Task: estimate the r²SCAN+rVV10 result for a free-standing 2D crystal of PbHgTe₂ (bilayer, one layer rotated by 180°, Te directly above Te) (remark: doubtful).
Answer: ionisation energy 5.34 eV

Task: estimate the DFT-LDA result for a free-standing 2D crystal of AsSbSe₂Te (remark: doubtful).
Answer: ionisation energy 5.47 eV

Q: What does PBEsol+D3 give for a sheet of BiInSeTe2 (two layers, parallel, Te over Se) (remark: doubtful)?
A: The ionisation energy is 5.47 eV.

Task: estimate the PBE+D3 result for a free-standing 2D crystal of ordered In₀.₅Ga₀.₅Te (2L, parallel orientation, Te eclipsing Te) (remark: doubtful).
Answer: ionisation energy 5.20 eV

Task: estimate the revPBE+D3(BJ)-ATM result for a free-standing 2D crystal of Y₂Te₂Se.
Answer: ionisation energy 5.59 eV

Q: What does MS2 give for a sheet of MoTe2 (two layers, turned 180°, Te over a hollow)?
A: The ionisation energy is 5.02 eV.

Q: What does PBE+D3(BJ) give for a free-standing 2D crystal of ordered In₀.₅Ga₀.₅Se₀.₅Te₀.₅ (parallel-stacked bilayer, Se on top of Ga) (remark: doubtful)?
A: The ionisation energy is 4.82 eV.

Q: What does DFT-LDA give for a free-standing 2D crystal of ZrS₂ (2L, parallel orientation, S eclipsing S)?
A: The ionisation energy is 6.73 eV.

Task: estimate the PBE+D3(BJ) result for a free-standing 2D crystal of InTe.
Answer: ionisation energy 5.47 eV

Q: What does r2SCAN meta-GGA give for a free-standing 2D crystal of PbSe (bilayer, one layer rotated by 180°, Pb directly above Pb) (remark: doubtful)?
A: The ionisation energy is 6.32 eV.

Q: What does HSE06 hybrid DFT give for a sheet of Bi2Te3 (two layers, turned 180°, Te over Te)?
A: The ionisation energy is 5.46 eV.

Q: What does DFT (PBE) give for a free-standing 2D crystal of PtSSe (parallel-stacked bilayer, S on top of Se) (remark: doubtful)?
A: The ionisation energy is 4.92 eV.

Task: estimate the HSE06 hybrid DFT result for a sheet of MoSe2 (two layers, turned 180°, Se over a hollow).
Answer: ionisation energy 5.50 eV

Q: What does PBE+D3(BJ) give for a free-standing 2D crystal of HfS₂ (2L, parallel orientation, S eclipsing S)?
A: The ionisation energy is 6.32 eV.

Task: estimate the rVV10 result for a free-standing 2D crystal of SnSb₂Te₄ (bilayer, one layer rotated by 180°, Te directly above Te).
Answer: ionisation energy 5.01 eV

Q: What does rev-vdW-DF2 give for a free-standing 2D crystal of HgGeSe₂ (2L, parallel orientation, Se eclipsing Se) (remark: doubtful)?
A: The ionisation energy is 5.62 eV.

Q: What does DFT-LDA give for a sheet of In2SeS (two layers, parallel, Se over S) (remark: doubtful)?
A: The ionisation energy is 6.33 eV.

Q: What does optB88-vdW give for a sheet of GaS?
A: The ionisation energy is 6.28 eV.

Task: estimate the PBE+D3(BJ) result for a free-standing 2D crystal of ordered GaTe₀.₅Se₀.₅ (bilayer, 180° twist, Te above a hollow site) (remark: doubtful).
Answer: ionisation energy 5.44 eV

Task: estimate the HSE06@PBE result for a sheet of PbBr2 (two layers, turned 180°, Br over a deeper Br).
Answer: ionisation energy 7.57 eV

Q: What does DFT-LDA give for a free-standing 2D crystal of WSe₂?
A: The ionisation energy is 5.37 eV.

Q: What does DFT-LDA give for a free-standing 2D crystal of WSSe (remark: doubtful)?
A: The ionisation energy is 5.34 eV.

Q: What does HSE06+D3(BJ) give for a free-standing 2D crystal of ordered In₀.₅Ga₀.₅S₀.₅Se₀.₅ (parallel-stacked bilayer, Se on top of In) (remark: doubtful)?
A: The ionisation energy is 6.65 eV.

Q: What does HSE06@PBE give for a sheet of InSbSeTe2 (two layers, turned 180°, Te over Se) (remark: doubtful)?
A: The ionisation energy is 5.65 eV.

Task: estimate the optB86b-vdW result for a free-standing 2D crystal of WSTe (parallel-stacked bilayer, S on top of Te) (remark: doubtful).
Answer: ionisation energy 3.30 eV

Task: estimate the r²SCAN+D3(BJ) result for a free-standing 2D crystal of ordered In₀.₅Ga₀.₅Se (parallel-stacked bilayer, Se on top of Ga) (remark: doubtful).
Answer: ionisation energy 5.59 eV

Task: estimate the PBE+D3(BJ) result for a free-standing 2D crystal of Sc₂SeTe₂ (parallel-stacked bilayer, Te on top of Se) (remark: doubtful).
Answer: ionisation energy 5.32 eV

Q: What does PBE+D3(BJ) give for a free-standing 2D crystal of ordered GaSe₀.₅S₀.₅ (remark: doubtful)?
A: The ionisation energy is 5.92 eV.

Q: What does DFT-LDA give for a free-standing 2D crystal of SnSiCS (parallel-stacked bilayer, Sn on top of S) (remark: doubtful)?
A: The ionisation energy is 3.63 eV.

Task: estimate the r²SCAN+D3(BJ) result for a free-standing 2D crystal of Sb₂SeTe₂ (bilayer, 180° twist, Te on top of Se) (remark: doubtful).
Answer: ionisation energy 5.44 eV

Q: What does PBE+D3(BJ) give for a free-standing 2D crystal of CdCl₂ (double layer, interlayer rotation 180°, Cl over a subsurface Cl site)?
A: The ionisation energy is 7.96 eV.

Q: What does DFT (PBEsol) give for a sheet of WTe2 (two layers, parallel, Te over Te)?
A: The ionisation energy is 4.68 eV.